DFT results

According to vdW-DF2, CoCp2 adsorbed on bare Co(0001) (adsorbed as the whole molecule, 1.19 per square nanometre) (remark: partly dissociated, with a bond stretched by over 18%; at best metastable, as a reacted form is lower in r2SCAN+rVV10) has a shortest bond length between adsorbate Co and surface Co of 2.31 Å.